pristine W(110) compared to a-SiO$_{2}$ with a surface OH density of 4.1 per nm², initial uptake of MoOCl4 after the inhibitor (dimethylamino)trimethylsilane (100 Pa; a layer with a one-molecule gap in each cell wherever it stays), p$_{precursor}$ = 10 Pa
functional: transition-state theory on optB88-vdW//r²SCAN+rVV10 (no better than guessing on published processes)
remark: r2SCAN+rVV10 missed its lab check on sticking probabilities; first steps on ideal surfaces, not a film's selectivity; one patch of a glass that a learned potential made; the slab has a lower form; this approach missed its lab check on selectivity; uptake on W(110) may be too high
log10 of the ratio of the uptake rate on W(110) to that on SiO$_{2}$ at 250 °C: 6.2